First-principles data

r2SCAN+rVV10 predicts that a supported indium cluster of 5 atoms on uncovered CoSi2(111) (Si-Co-Si trilayer-terminated) (energetically preferred flat adsorption geometry) (remark: the flat form may be barely stable, or a saddle; the flat form isn't level) has a r_min(In-In) within the cluster of 2.87 angstrom, a d_min to surface Si of 2.70 angstrom, a Bader charge transfer from the cluster to the support (positive when the cluster loses electrons) of 1.70 e, a cluster-projected net spin moment, Hirshfeld scheme of 0.0 Bohr magnetons and a binding energy of the cluster to the surface, relative to the free cluster in the same frozen geometry (positive if bound) of 10.21 eV.
PBEsol ΔSCF on r2SCAN+rVV10 geometries gives a Cl atom (bonded to Si; accepting 2 H bonds from N; one of 2 alike) of intact adsorbed SiCl4 on (10-10) surface of AlN with one NH2 group bound to each outermost aluminum atom and one hydrogen atom to each outermost nitrogen atom (surface coverage 1.08 nm⁻²) (remark: not checked against measurements) a Cl 2p3/2 binding energy shift relative to Cl bonded to Si in gas-phase SiCl4 of -4.22 eV.
PW6B95-D3(BJ)//ωB97X-D3(BJ) gives the gas-phase formation of Mo(CH2CHCH2)3I and CH3CHCH2 from Mo(CH2CHCH2)4 and HI by protonolysis (remark: the same calculation in ωB97M-V missed its lab check on activation energies) an enthalpy of the singlet transition state for step 1 of 2 relative to the separated reactants at 298 K of 48.6 kJ/mol.
PBE0-D3(BJ)/SMD//B3LYP-D4 with no outer waters and a literature proton hydration energy gives the aqueous acid–base equilibrium [Pb(C3H2O4)(H2O)3] ⇌ H⁺ + [Pb(C3H2O4)(OH)(H2O)2]⁻ (ligand, in any protonation state: malonate) (remark: the same calculation in ωB97M-V/SMD missed its lab check; the method's mean absolute error on like measurements is 4.1 log units) an acid dissociation exponent at 25 °C of 13.0.